Simulation summary

When a (113) slab of Pd<sub>5</sub>Cu<sub>2</sub>Ga intermetallic (P4/mmm) is calculated with DFT (r2SCAN), the work function is 4.76 eV.
When thorium monosilicide (Fm-3m) is calculated with DFT (PBEsol), the bulk modulus is 94 GPa.
We ran r²SCAN+rVV10 on the magnesium zinc beryllium telluride MgZn<sub>2</sub>BeTe<sub>4</sub> (Pmn2<sub>1</sub>) and found that its formation energy is -0.62 eV/atom.
We ran DFT (r2SCAN) on the barium niobium oxide BaNbO<sub>3</sub> (P6<sub>3</sub>/mmc) and found that its formation energy is -3.08 eV/atom.
When the barium strontium tin selenide BaSrSn<sub>2</sub>Se<sub>4</sub> (P2) is calculated with r²SCAN+rVV10, the density is 5.13 g/cm³, the energy above competing phases is 78 meV/atom and the cohesive energy is 4.09 eV/atom.
We ran DFT (r2SCAN) on BaAu<sub>4</sub>Zn<sub>6</sub> intermetallic (P-6m2) and found that its volume is 18.7 Å³/atom.
When a (101) slab of Bi<sub>4</sub>Sr<sub>9</sub>Ba<sub>3</sub>I<sub>6</sub>Br<sub>6</sub> (P4/mmm) is calculated with DFT (r2SCAN), the surface energy is 0.32 J/m2.
We ran HSE06+D3 on the potassium magnesium bismuth telluride KMg<sub>2</sub>BiTe (Pnma) and found that its computed band gap is 1.45 eV.